According to SevenNet-0 (machine-learned potential), NbPbTa7 (#44) has a bulk modulus B of 162 GPa.
At the PET-OMat-S (machine-learned potential) level, AgCsKSb (#40) shows a bulk modulus B of 14 GPa.
According to PET-MAD-S 1.6 (machine-learned potential), Ti3Ga2N (P4132) has a bulk modulus B of 128 GPa.
At the PET-OMAD-S (machine-learned potential) level, SrCa3Zn2 (P4/mmm) shows a bulk modulus B of 24 GPa.